{"formula": "Li2BaGeO4", "sg": "I-42m", "xc": "r2SCAN", "lattice constant a [Å]": 5.393, "lattice constant c [Å]": 7.149}
{"formula": "BiIn2SbTe6", "sg": "Pm", "case": "sheet, 1 layer", "xc": "r2SCAN+D4", "remark": "doubtful", "ionization potential [eV]": 5.13}
{"formula": "Sr3Ti2O6", "sg": "I4/mmm", "case": "(101) surface, 11.5 Å film", "xc": "PBEsol", "computed band gap [eV]": 0.00}
{"formula": "Nb8Pd", "sg": "Fmmm", "case": "(001) surface, 6.9 Å film", "xc": "HSE06", "computed band gap [eV]": 0.00}
{"formula": "(110) Sc3AuAl2 surface", "sg": "No. 123", "case": "4.8 Å film", "xc": "HSE06", "work function [eV]": 3.43}
{"formula": "K2FeCuC6N6", "sg": "No. 2", "case": "neutral N vacancy (site 3 of 3), 32-atom cell", "xc": "PBEsol+SOC", "net spin moment of the cell [μB]": 0.998, "largest spin moment on one atom [μB]": 0.471, "largest orbital moment on one atom, in size [μB]": 0.078}
{"formula": "RuNi2Cu", "sg": "P-6m2", "case": "(11-20) surface, 7.7 Å film", "xc": "LDA", "remark": "doubtful: it includes the strain energy of another functional's geometry", "surface energy [J/m2]": 2.81}
{"formula": "Ag3Al5", "sg": "P4mm", "xc": "HSE06", "density of states within about 0.4 eV of the Fermi level [states/eV per atom]": 0.264}